{"formula": "S-on-O substitution near the interface between an amorphous HfO2 overlayer and a WS2 monolayer", "case": "distance to interface 1 = 0.7 Å, in a-HfO2, Hf coordination number 2", "xc": "HSE06+D3(BJ)", "remark": "one site in one model; this method missed its lab check", "isotropic hyperfine coupling constant A_iso of the 33S nucleus with the most spin density, charge state +1 [MHz]": 59.0}
{"formula": "oxygen-vacancy–sulfur complex near the interface of a-Al2O3-capped β-Ga2O3(-201)", "case": "at a depth of 1.1 Å in amorphous Al2O3 from interface 1", "xc": "HSE06", "remark": "one site in one model; this method missed its lab check", "isotropic hyperfine coupling constant A_iso of the 33S nucleus with the most spin density, charge state +3 [MHz]": 31.4}
{"formula": "V_O with added S near the a-HfO2/a-In2O3 interface", "case": "at a depth of 2.4 Å in amorphous In2O3 from interface 1", "xc": "HSE06", "remark": "one site in one model; this method missed its lab check", "isotropic hyperfine coupling constant A_iso of the 33S nucleus with the most spin density, charge state +3 [MHz]": 114.2}
{"formula": "S-on-O substitution near the interface between an amorphous Al2O3 overlayer and a MoS2 monolayer", "case": "distance to interface 1 = 6.6 Å, in a-Al2O3, Al coordination number 3", "xc": "HSE06+D3(BJ)", "remark": "one site in one model; this method missed its lab check", "isotropic hyperfine coupling constant A_iso of the 33S nucleus with the most spin density, charge state +1 [MHz]": 71.3}